Simulation summary

Q: What does RPBE give for Si substituting for Ti at the asymmetric 82° grain boundary (-1 3 -2)/(-1 0 1) in C54 TiSi2 (lowest arrangement found, 9.93 antisite atoms per nm², with a the shortest axis and c the longest) (remark: not checked against measurements; a lower structure may exist)?
A: The mean segregation energy E_seg per antisite atom referenced to a substitutional site in bulk TiSi2 (negative = favorable) is -1.73 eV.

Task: estimate the scalar-relativistic r2SCAN result for an isolated pair of neutral Be and Xe atoms (lowest electronic state found, classical scattering by the repulsive part of the potential, Xe striking Be at rest, by laboratory energy) (remark: not checked against measurements).
Answer: elastic stopping cross section at 1557 eV 544 eV Å², elastic stopping cross section at 4671 eV 832 eV Å², elastic stopping cross section at 15568 eV 1200 eV Å² and elastic stopping cross section at 46705 eV 1450 eV Å²

Task: estimate the r2SCAN+rVV10 on rescaled rev-vdW-DF2 geometries result for Pd(111) with one Pd atom 4.5 Å below the surface replaced by I (remark: the same calculation in rev-vdW-DF2 missed its lab check on pure metals).
Answer: reaction energy for substituting I for Pd, consuming HI(g) and yielding ½ H2(g) and Pd(s) 0.40 eV

Q: What does rev-vdW-DF2//r2SCAN+rVV10 give for the etch step (*Ge)2(*SiH)GeF + HF(g) + H2O(g) → (*Ge)2GeF2 + *SiH2 + H2O(g) (HF breaking the Ge-Si dimer bond, with H2O as the proton's relay) on Si0.5Ge0.5(100)-(2×1) surface, each dimer atom capped by one H (1.22 nm² supercell) (remark: r2SCAN+rVV10 missed its lab check on barriers; one random arrangement of the alloy)?
A: The activation barrier relative to the adsorbed state is 1.45 eV, the transition-state energy vs. reactants at infinite separation is 0.54 eV and the backward barrier from the adsorbed product state is 1.50 eV.

Q: What does CCSD(T)//ωB97X-D3(BJ) give for the gas-phase protolysis MoO2I2 + CH3OH → MoO2(CH3O)I + HI (remark: the same calculation in ωB97M-V missed its lab check on activation energies; its basis overbinds saddles with such heavy atoms, so the barrier is probably too low)?
A: The enthalpy of activation at 298 K (singlet pathway, from separated reactants) is 41.1 kJ mol⁻¹.

Q: What does PBEsol ΔSCF on r2SCAN+rVV10 geometries give for a surface Al atom (bonded to 3 O, and to O of the adsorbate; 0.3 Å above the adsorbate-free surface's top heavy atom) beside intact adsorbed CO2 on clean α-Al2O3(0001) slab (adsorbed at a surface density of 0.73 × 10¹⁴ per cm²) (remark: its calibration, in a metal, may not carry over)?
A: The Al 2p3/2 binding energy (referenced to the vacuum level of the adsorbate-free surface, calibrated to one measured line) is 78.97 eV.

Q: What does rev-vdW-DF2 with HSE06 band edges give for Sn on Ga's site in CuAu-ordered GaAlAs2 [P-4m2] (an ordered alloy, with the pure elements as reservoirs) (remark: not checked against measurements)?
A: The energy of defect formation with the Fermi level at the gap centre is 0.98 eV and the most stable charge state with the Fermi level at midgap is 1 e.

Task: estimate the r2SCAN result for an interstitial P atom in Cu [Fm-3m] (1 bar P2 atmosphere, in the absence of compound formation) (remark: not checked against measurements).
Answer: log₁₀ c_eq (dissolved P atoms per host atom, T = 100 °C) -23.6, log₁₀ c_eq (dissolved P atoms per host atom, T = 400 °C) -14.8 and log₁₀ c_eq (dissolved P atoms per host atom, T = 800 °C) -10.6

Q: What does RPBE//rev-vdW-DF2 give for the reaction SiClN(CH3)2* → SiN(CH3)2* + Cl* on Ni-terminated δ-Ni2Si(100) (axes b < a < c)?
A: The activation energy from the adsorbed reactant is 0.25 eV.

Q: What does r2SCAN+rVV10//rev-vdW-DF2 give for SiBrCl3* on Si-terminated t-WSi2(112) (remark: the same calculation in rev-vdW-DF2 missed its lab check on binding energies)?
A: The G_ads (harmonic), 10 Pa, 200 °C is 0.80 eV, the G_ads (harmonic), 10 Pa, 300 °C is 1.04 eV and the G_ads (harmonic), 10 Pa, 400 °C is 1.29 eV.

Q: What does DD-r2SCAN give for Ti on Hf's site in HfO2 [Pca21] (in its lowest form at each charge) (remark: not checked against measurements)?
A: The relaxation volume ΔV_rel of the 0 charge state is -4.1 Å3, the slope of the defect formation energy versus biaxial strain in the (001) plane (tensile positive) for charge state 0 is 85 meV/% and the dE_f/dε (uniaxial stress ∥ [100], tensile ε > 0, q = 0) is 12 meV/%.

Q: What does transition-state theory on optB88-vdW//r2SCAN+rVV10 give for the reaction CF3C2H4SH → C3H4F3S* + H* (by C-H scission, with the H going to the surface's N) on bare TiN(100) surface (1.16 nm² supercell, gas pressure 10 Pa) (remark: r2SCAN+rVV10 missed its lab check on sticking probabilities; with estimated vibrations)?
A: The base-10 logarithm of the unimolecular rate constant from the adsorbed state in s⁻¹ at 250 °C is 4.9.